Calculated properties

methylated a-SiO₂ representing SiOCH, with surface densities of 2.8 nm⁻² for Si-CH₃ and 1.4 nm⁻² for OH, H2 adsorbed on a full inhibitor layer of hexafluoroacetylacetone (enol) (bound by Hhfac + OH* → C5HO2F6* + H2O; 0.7 per nm²), 1.45 nm² cell, gas at 10 Pa
functional: transition-state theory on HSE06-D3(BJ)//r2SCAN+rVV10
remark: r2SCAN+rVV10 missed its lab check on layers' densities and losses; one patch of a glass that a learned potential made; the slab may have a lower form
log10 of the equilibrium fractional coverage by the intact molecule, ignoring reactions (250 °C): -7.2

bare Ru(0001), RuO4 adsorbed on a full inhibitor layer of 3-hexyne (bound by hexyne → C6H9* + ½ H2; 3.2 per nm²), less one molecule per cell,, 1.57 nm² cell, gas at 10 Pa
functional: transition-state theory on rev-vdW-DF2//r2SCAN+rVV10
remark: not checked against measurements; with estimated vibrations
log10 of the equilibrium fractional coverage by the intact molecule, ignoring reactions (250 °C): 0.0